Computed values

r2SCAN predicts that NbRh2Zn (Pmmn) has an E_f of -0.5 eV atom⁻¹.

r2SCAN gives NiRuAl2 (P4/mmm) a ρ × λ (worst axis) of 18.7 ×10⁻¹⁶ Ω m².

r2SCAN predicts that NbFe4Ir (F-43m) has a plasma frequency of 2.83 eV, a √⟨v_F²⟩ of 2.08 ×10⁵ m/s, an interconnect figure of merit ρλ of 17.1 ×10⁻¹⁶ Ω m² and a transport spin polarization of 61 %.

r²SCAN+rVV10 shifted to the HSE06 gap gives SrLaSbTe (R3m) a calculated E_onset − Eg of 0.56 eV, a direct absorption onset at α = 10 μm⁻¹ of 1.73 eV, an absorption coefficient at 589 nm from direct transitions of 19 per μm and an ideal solar cell efficiency η (thickness L = 0.5 μm, direct absorption) of 16.7 %.

r2SCAN predicts that Ag2Zn9Ga (P4/mmm) has a Fermi-level density of states of 0.29 per eV per atom.

r²SCAN+rVV10 predicts that BaSr3Ir (Pmn21) has a plasma frequency of 2.15 eV, a √⟨v_F²⟩ of 3.43 ×10⁵ m/s, an interconnect figure of merit ρλ of 38.3 ×10⁻¹⁶ Ω m², a lowest plasma frequency ωp of 1.94 eV, a largest principal value of ωp of 2.31 eV and a resistivity × MFP along the best axis of 34.6 ×10⁻¹⁶ Ω m².

r2SCAN predicts that Y2Mg3Zn2 (C2/m) has an elastic constant C46 of 2.7 GPa.

r2SCAN predicts that BaCuCr2O8 (P-1) has an electron DOS effective mass of 9.4 m0, an effective density of states for electrons at T = 300 K of 7.2e+20 per cm³, an energy separation to the next conduction band of the same spin of 0.99 eV, an energy separation to the opposite-spin conduction band minimum of 1.03 eV, a hole eff. mass of 4.5 m0 and a hole density-of-states effective mass of 4.1 m0.